With LC-ωPBE-D3(BJ)/SMD//B3LYP-D4, we obtain for the aqueous cleavage of the Si-O bond of Si(CH2SiH3)(OH)2-OSiH3 (a cluster model of a low-k film or a silane's monolayer) by acid hydrolysis with H3O⁺ (3 further explicit waters, etchant at 1 mol/L, an alternative to the lowest path found, direct path with no adduct) (remark: this method missed its lab check; probably too high, as the hydronium must stay beside the bond) a Gibbs free energy of activation ΔG‡ at 25 °C for the greatest climb from the reactants or any previously reached minimum of 97.3 kJ/mol. Calculations on the Si–Ca pair (neutral atoms, isolated) (pair energy minus the sum of the isolated-atom energies, lowest state found) with scalar-relativistic ωB97M-V (remark: not checked against measurements) yield an interatomic potential energy U(r) at r = 0.45 Å of 897.3 eV, an interatomic potential energy U(r) at r = 0.5 Å of 667.7 eV, an interatomic potential energy U(r) at r = 0.6 Å of 399.6 eV, an interatomic potential energy U(r) at r = 0.7 Å of 260.8 eV, an interatomic potential energy U(r) at r = 0.8 Å of 180.1 eV and an interatomic potential energy U(r) at r = 0.9 Å of 122.8 eV. Calculations on a free-standing 0.58 nm diameter [0001] nanowire of Co in P63/mmc (10 atoms per repeat, 300 K, current along the wire) with DFT (PBEsol) (remark: not checked against measurements; a lower magnetic state may have been missed) yield a ballistic conductance G$_{b}$ of 5.41 G₀, a ballistic conductance per unit area of 1.61 ×10¹⁵ S/m², a ballistic conductance per unit area relative to bulk of 1.16, a fraction of bulk conductivity at the same constant scattering time of 1.26 and a percentage of ballistic conductance carried by majority-spin electrons of 46 %. With DFT (r2SCAN), we obtain for interstitial Li (Li$_{i}$) in Ge (charge state +1) a direction-independent on-site spring constant k of lithium of 2.9 eV/Å².